Within PBEsol+DMFT at 600 K with a fixed double counting, paramagnetic, Fe$_4$TaTi$_3$Sb$_4$ in P$\bar{4}$3m, No. 215 (double counting: fixed, bands: pbesol, kelvin: 600) is found to have a paramagnet's gap by DMFT of 0.0 eV, a mass enhancement by DMFT of 1.79, an electronic heat capacity coefficient γ by DMFT, per formula unit of 95.3 mJ/(mol K²), a paramagnet's largest lasting local moment along one axis by DMFT of 0.76 μB and a largest instantaneous local moment along one axis by DMFT of 1.81 μB.